First-principles data

r2SCAN gives the O-Al pair (O_N–Al_Si) in sinoite (Si2N2O) (charge 0) (remark: such values missed their lab check) an initial-state N 1s binding-energy shift from the perfect crystal (one atom 2.8 Å from the defect's centre) of 0.26 eV, an initial-state N 1s binding-energy shift from the perfect crystal (one atom 3.0 Å from the defect's centre) of 0.26 eV, an initial-state O 1s binding-energy shift from the perfect crystal (one atom 3.1 Å from the defect's centre) of 0.37 eV, an initial-state Si 2p binding-energy shift from the perfect crystal (one atom 3.2 Å from the defect's centre) of -0.21 eV, an initial-state Si 2p binding-energy shift from the perfect crystal (one atom 3.5 Å from the defect's centre) of -0.44 eV and an initial-state N 1s binding-energy shift from the perfect crystal (mean over 2 atoms 3.6 Å from the defect's centre) of 0.29 eV.